First-principles data

cubic V7Ir in Im-3m
functional: LDA
enthalpy of formation: -0.3 eV per atom

AuCu2In2 in I4mm
functional: PET-OMat-S (machine-learned potential)
enthalpy of formation: 0.0 eV per atom

trigonal ordered Cd0.75Hg0.25Se0.625Te0.375 in P3m1
functional: PBEsol+D3(BJ)
remark: doubtful: it includes the strain energy of another functional's geometry
enthalpy of formation: -0.3 eV per atom

orthorhombic TiPdGe in Pnma
functional: SCAN
remark: doubtful: it includes the strain energy of another functional's geometry
enthalpy of formation: -0.8 eV per atom